compound  space group  theory  L* value  color coordinate a*  CIELAB yellow-blue coordinate b*  chroma in the CIE L*a*b* colour space
calcium platinum boride CaPt5B2  Immm  r2SCAN  81  1  2  2
Sc-Ni-Sn compound Sc6Ni5Sn  Cmmm  r2SCAN  68  0.00  -6  6
Hf2Ni2Bi  P4/mbm  r2SCAN  77  3  0.00  3
Au-Ga compound Au4Ga3  I4/mmm  r2SCAN  87  1  2  2
scandium ruthenium indium germanide Sc3RuIn3Ge2  P-62m  r2SCAN  76  0.00  -3  3
Sc-Ni-Rh-Sn compound ScNiRhSn  F-43m  r2SCAN  72  -1  1  1
nickel zinc germanide NiZnGe  I4/mmm  r2SCAN  80  6  10  12
La3Mg3Al8  Immm  r2SCAN  82  0.00  -2  2
MgCo2Al9  P6/mmm  r2SCAN  81  -3  -3  4
Ca-Ag-Al compound Ca2Ag3Al5  P-4m2  r2SCAN  83  2  -3  3
Sc-Zr-Ni compound ScZr2Ni9  P4/mmm  r2SCAN  84  1  3  3
yttrium nickel iridium phosphide Y2Ni2Ir2P3  I-4m2  r2SCAN  73  2  -2  2
Ca2RhAu3Ga4  P-4m2  r2SCAN  85  -1  10  10
Hf-Mo-Ir compound Hf2MoIr  P4/mmm  r2SCAN  76  4  -2  4
Ba2Pd2Au  Immm  r2SCAN  71  5  1  5
Ta-Ga-Al compound TaGaAl2  I4/mmm  r2SCAN  79  -1  1  2